First-principles data

| formula | symmetry | theory | result |
|---|---|---|---|
| C7H5AlCl2O2 | P-1, #2 | r2SCAN+rVV10 | shortest H–C distance 1.08 Å; shortest C–O distance 1.27 Å; nearest-neighbour spacing d(C–C) 1.38 Å; shortest Al–O distance 1.76 Å; shortest Al–Cl distance 2.11 Å |
| TiO2 | Pnma | DFT (r2SCAN) | shortest Ti–O distance 1.79 Å |
| CsRb2AuO | P4/mmm, #123 | r2SCAN+rVV10 | shortest Rb–O distance 2.73 Å; shortest Cs–O distance 2.85 Å; shortest Cs–Au distance 3.86 Å |
| Y4GaAlO | Cmcm | DFT (r2SCAN) | shortest Y–O distance 2.28 Å; shortest Y–Ga distance 3.01 Å; shortest Y–Al distance 3.09 Å |